DFT results

Calculations on cubic SiC in F-43m (uniaxial strain ⊥ (110), zero transverse strain) with r2SCAN yield a Si-C bond length (most elongated bond of this type) under a tensile strain of 0% of 1.886 Å, a Si-C bond length (most elongated bond of this type) under a tensile strain of 1.2% of 1.898 Å, a Si-C bond length (most elongated bond of this type) under a tensile strain of 3% of 1.918 Å, a Si-C bond length (most elongated bond of this type) under a tensile strain of 6% of 1.953 Å, a Si-C bond length (most elongated bond of this type) under a tensile strain of 9% of 1.990 Å and a Si-C bond length (most elongated bond of this type) under a tensile strain of 12% of 2.028 Å.